r2SCAN gives CaTlInBr3Cl in Cm a volume per atom of 34.7 Å³ per atom. r2SCAN predicts that La2RbSe4Tl in P-6m2 (same cell size and shape as RbY2TlSe4) (remark: without LO-TO splitting) has a maximum zone-center phonon frequency (no LO-TO splitting) of 216 cm^-1.